Computed values

## hydroxylated monoclinic HfO2 (001) facet with 7.6 μ-OH groups per nm², N atom (in C12H29N3Ta; bonded to 2 C and Ta, and to Hf of the surface) of the adsorbed product of the step O-H* + Ta(NtBu)(NEt2)3 → O-Ta(NtBu)(NEt2)2* + HNEt2, surface coverage 0.95 nm⁻²
HSE06 ΔSCF on r2SCAN+rVV10 geometries results
remark: its lab check passed, but had no case like this; the product may have lower forms
BE(N 1s) relative to E_vac of the surface prior to adsorption (single-line experimental calibration): 402.82 eV

## TaCl5(ads) on TaSi2(10-12) (Si-term., 6.5 CH3/nm² preadsorbed), supercell area of 1.53 nm²
r2SCAN+rVV10//rev-vdW-DF2 results
remark: the same calculation in rev-vdW-DF2 missed its lab check on clean surfaces; the surface itself rearranges; the clean surface was searched harder than the layer; it binds differently on the clean surface
adsorption energy relative to that on the clean surface (positive = destabilized): 1.10 eV

## CH3 on Si-precovered (15.6 nm⁻²), Si-terminated NbSi2(10-12), supercell area of 1.53 nm²
rev-vdW-DF2 results
remark: this method missed its lab check on clean surfaces; the surface itself rearranges; the layer rearranges into a lower form than its reference; an adsorbed state may be short-lived; the layer has a lower arrangement that the search missed; the layer is metastable
adsorption energy E_ads (negative = bound): -2.87 eV
adsorption energy relative to that on the clean surface (positive = destabilized): -0.32 eV

## alpha-quartz SiO2 in P3221, Hg on Si's site, charge -1, spin 1/2, about C2 symmetry, nucleus: Si with 4 O at 1.58 to 1.64 Å, 3.38 Å from the atom with the most spin, mean of 2 alike
r2SCAN on HSE06 geometries results
local spin population from Voronoi analysis: 0.002 electrons

## A-type lanthanum oxide, Sc replacing La (Sc_La), charge +1, spin 1/2, about Cs symmetry, nucleus: La with 7 O at 2.33 to 2.77 Å, 2.77 Å from the atom with the most spin, mean of 2 alike
HSE06 results
remark: the isotropic part lacks core polarization
principal ¹³⁹La hyperfine coupling of smallest magnitude: -13.8 MHz
lanthanum-139 principal hyperfine constant A2 (second largest in magnitude): -14.4 MHz
eigenvalue of the ¹³⁹La hyperfine interaction tensor with the largest absolute value: -16.5 MHz

## beta-Si3N4 in P63/m, C on N's site next to Si on N's site, charge +1, spin 1/2, on the N site with 3 Si at a mean 1.73 Å and the N site with 3 Si at a mean 1.73 Å, about C1 symmetry, nucleus: Si with 3 N at 1.71 to 1.72 Å and 1 Si at 2.21 Å, 2.21 Å from the atom with the most spin
DD-PBE0 on HSE06 geometries results
remark: this charge is never the stable one; the isotropic part lacks core polarization
²⁹Si a_iso: -20.9 MHz
anisotropic ²⁹Si hyperfine constant b (A∥ = a + 2b): -5.00 MHz

## clean GaAs (111)A substrate with the (2×2) surface structure, reaction PH3(g) → PH2* + H* (dissociative adsorption; PH2 goes to the Ga atom and H to the As atom) at two bonded surface atoms (bare Ga and bare As), 1.66 nm² supercell
transition-state theory on HSE06-D3(BJ)//r2SCAN+rVV10 results
remark: r2SCAN+rVV10 missed its lab check on barriers
log10 of the number of barrier crossings per second per free site from the gas at 1 Torr, 400 °C: -2.3
log10 of the number of barrier crossings per second per free site from the gas at 1 Torr, 550 °C: -1.4
log10 of the number of barrier crossings per second per free site from the gas at 1 Torr, 700 °C: -0.7
log10[k(400 °C)/s⁻¹], starting from the adsorbed state: 3.3
log10[k(550 °C)/s⁻¹], starting from the adsorbed state: 4.9
log10[k(700 °C)/s⁻¹], starting from the adsorbed state: 6.0

## silicon, Zn–Co complex (Zn_Si–Co_i), charge -1, spin 1, about C3v symmetry, nucleus: Si with 4 Si at 2.34 to 2.37 Å, 4.44 Å from the atom with the most spin, mean of 6 alike
PBEsol on HSE06 geometries results
remark: the isotropic part lacks core polarization
²⁹Si a_iso: -6.17 MHz
anisotropic ²⁹Si hyperfine constant b (A∥ = a + 2b): -1.03 MHz